Computed values

Task: estimate the DFT (r2SCAN) result for SrRhBi [P21/m].
Answer: cell volume per atom 30.1 Å3/atom

Q: What does HISS give for monoclinic Y5Ru2O12 [No. 12]?
A: The computed maximum bandgap in the neighbourhood of the Fermi energy is 2.330 eV, the computed energy of the lowest unoccupied state relative to the highest occupied state is 2.330 eV and the maximum local spin moment is 1.625 μB.

Task: estimate the DFT (r2SCAN) result for the N_O defect (4-fold site) in cubic ordered Zr0.75Ti0.25O2 [No. 215] (12.5% N-doped).
Answer: unit-cell parameter a 5.099 Å, mean separation between the doped site and its nearest neighbour (NN) 1.892 Å and change in average atomic volume 1.251 %

Q: What does hybrid DFT (HSE06) give for the (100) face of tetragonal CaPtGeSi2 [No. 107] (12.8 Å thin film)?
A: The work function φ is 4.16 eV.

Task: estimate the DFT-PBEsol result for the Sn_Mg defect in zincblende magnesium selenide (1/27 substitution).
Answer: energy of substitution 2.61 eV

Q: What does DFT (r2SCAN) give for the (001) face of tetragonal YPd4Sb2 [No. 136] (10.8 Å thin film)?
A: The density of states within about 0.2 eV of the Fermi energy is 0.563 states/eV per atom.

Task: estimate the PBEsol+SOC result for the (110) surface of ThS2 [Fm-3m] (11.7 Å film).
Answer: IP 4.73 eV

Q: What does DFT-PBEsol give for the (100) face of monoclinic Fe10Si [No. 12] (14.9 Å thin film)?
A: The net magnetic moment μ is 2.02 μB per atom.